Calculated properties

thermal MoSi2 ALD on Si-terminated hexagonal MoSi2(10-11) using a Mo(CO)6/SiH4 pulse sequence, doses: 10 Pa for 2 s then 100 Pa for 10 s, with 5 s purges; a mean-field microkinetic model on r2SCAN+rVV10//rev-vdW-DF2 (worse than guessing on published processes) (remark: this model missed its lab check; the model has no sink for the precursor's carbon, so any that stays limits growth; no growth of MoSi2; that may be false, as this functional puts deposition too far uphill); net Mo growth per cycle (400 °C) 0.00 atoms/nm²; net Si growth per cycle (400 °C) 0.00 atoms/nm²
thermal atomic layer deposition of molybdenum on Mo(111) from Mo(ethylbenzene)2 with H2O as the co-reactant, doses: 10 Pa for 2 s then 100 Pa for 10 s, with 5 s purges, PhEt: ethylbenzene; a mean-field microkinetic model on optB88-vdW//rev-vdW-DF2 (worse than guessing on published processes) (remark: this model missed its lab check; the precursor already loosens a ligand as it lands; the model has no sink for the precursor's carbon, so any that stays limits growth; saturation is unsure, as dense layers rebuild the surface; no growth of Mo, with solid C favoured; that may be false, as this functional puts deposition too far uphill); net Mo growth per cycle (100 °C) 0.00 atoms/nm²